First-principles data

Ni<sub>9</sub>Co<sub>2</sub>Mn (P4/mmm) | HSE | formation energy: -0.2 eV/atom
L12 In<sub>3</sub>U | r²SCAN | transverse speed of sound in a polycrystal: 2.136 km/s | elastic Debye temperature: 241.6 K; vs measured: Debye temperature 174 K (AuCu3 type, powder, 0 K, calorimetric, approximate, not corrected for antiferromagnetic contribution, low-temperature specific heat)
NiVGe (P4/nmm) | MACE-MPA-0 (machine-learned potential) (remark: without LO-TO splitting) | highest zone-center phonon frequency: 281 cm-1
Au<sub>4</sub>NiPt<sub>5</sub> (P4/mmm) | GGA-PBEsol | density: 19.75 g/cm³ | mean distance to the nearest neighbour: 2.717 Å | lattice constant a: 2.779 Å | lattice constant c: 19.84 Å | mean distance from the Au site to its 12 nearest neighbours: 2.826 Å